Calculated properties

Within DFT-PBEsol, MgZnSSe (P3m1, trigonal) (+1.2% biaxial strain in the (0001) plane) is found to have an effective mass of electrons of 0.15 m_0.